Calculated properties

| Compound | Space group | Theory | Remark | Enthalpy of formation [eV/atom] | observed |
|---|---|---|---|---|---|
| kesterite SnAg2CdS4 | - | AM05 | doubtful: it includes the strain energy of another functional's geometry | -0.31 | SnAg2CdS4 (phase not stated): formation enthalpy = -383.3 kJ/mol (298 K) |
| CdPb4Te5 | Immm | r²SCAN+rVV10 | doubtful: it includes the strain energy of another functional's geometry | -0.46 | - |
| NbNi2In | P4/mmm | LDA | - | -0.18 | - |
| PbSn3Ge4Si4 | P1 | r²SCAN | - | 0.12 | - |
| GaMo6Si | Pm-3 | GGA-PBEsol | - | -0.29 | - |
| Sc3Ru2Pt | P4/mmm | r²SCAN+rVV10 | - | -0.90 | - |
| Ag2PdY3 | P-3m1 | r²SCAN | - | -0.52 | - |
| GaZnScSi | Pmmm | GGA-PBEsol | - | -0.46 | - |
| BaLuIn2 | P4/mmm | GGA-PBEsol | - | -0.44 | - |
| PtNaPO4 | I4/mcm | r²SCAN+D3(BJ)-ATM | - | -1.73 | - |
| PdPtZr2 | Cmmm | SCAN | doubtful: it includes the strain energy of another functional's geometry | -0.94 | - |
| Ru3Mo | Pmm2 | LDA | doubtful: it includes the strain energy of another functional's geometry | -0.01 | - |